Computed values

Q: What does GGA-PBEsol give for Pd2Ag2Al (space group I4/mmm)?
A: The magnetization M is 0.0 μ_B/atom.

Q: What does r2SCAN meta-GGA give for rhombohedral Hf2Be17 (space group #166)?
A: The magnetization M is 0.0 μ_B/atom.

Task: estimate the r2SCAN meta-GGA result for triclinic Sr32ZrV7N32 (space group #1) (remark: the magnetic order is undecided).
Answer: magnetization M 0.0 μ_B/atom

Task: estimate the r2SCAN meta-GGA result for hexagonal LuNi5 (space group #191).
Answer: magnetization M 0.3 μ_B/atom

Q: What does r2SCAN+U give for triclinic Fe2B2O5 (iron pyroborate) (space group #2)?
A: The magnetization M is 0.0 μ_B/atom.

Task: estimate the r2SCAN+rVV10 result for CaTlBi2 (space group P4/mmm).
Answer: magnetization M 0.0 μ_B/atom

Task: estimate the r2SCAN+rVV10 result for rhombohedral Y2Zn15Ga2 (space group #166).
Answer: magnetization M 0.0 μ_B/atom

Q: What does r2SCAN+rVV10 give for cubic Hf3Ni3Sb4 (space group #220)?
A: The magnetization M is 0.0 μ_B/atom.

Q: What does r2SCAN meta-GGA give for tetragonal Zr8C3N4 (space group #139)?
A: The magnetization M is 0.0 μ_B/atom.

Q: What does r2SCAN meta-GGA give for orthorhombic NiRhAs6 (space group #59)?
A: The magnetization M is 0.0 μ_B/atom.

Q: What does r2SCAN meta-GGA give for tetragonal Ti4NiAg (space group #123) (remark: the magnetic order is undecided)?
A: The magnetization M is 0.0 μ_B/atom.

Task: estimate the r2SCAN meta-GGA result for CaSc5Pd6 (space group P4/mmm).
Answer: magnetization M 0.0 μ_B/atom